corundum (Al<sub>2</sub>O<sub>3</sub>), lead substituting for aluminum, charge 0, spin 1/2, about C3 symmetry, nucleus: Al with 6 O at 1.88 to 1.96 Å, 2.96 Å from the atom with the most spin | r2SCAN on HSE06 geometries | ²⁷Al nuclear quadrupole coupling constant (NQCC): 1.94 MHz | Voronoi spin population of the atom: -0.001 electrons
wurtzite AlN (P6<sub>3</sub>mc), germanium substituting for aluminum paired with lithium substituting for aluminum, charge +1, spin 1, about C1 symmetry, nucleus: Al with 4 N at 1.86 to 1.89 Å, 1.89 Å from the atom with the most spin | r2SCAN on HSE06 geometries (remark: the ground state is unsure; the sign means little, as η is near 1) | ²⁷Al nuclear quadrupole coupling constant (NQCC): 3.57 MHz